DFT results

## a-InZnO (In:Zn = 1:2), O atom (bonded to 1 In and 3 Zn; 3.85 Å from the defect) at interstitial H (charge -1; as H on metal; nearest metals Zn at 1.6 Å, Zn at 1.9 Å, In at 2.2 Å, Zn at 3.0 Å and In at 3.4 Å)
LAK on r2SCAN geometries results
remark: such values missed their lab check; a learned potential made the glass; usually not the lowest form at this charge
quadrupole coupling C_Q of ¹⁷O: 1.46 MHz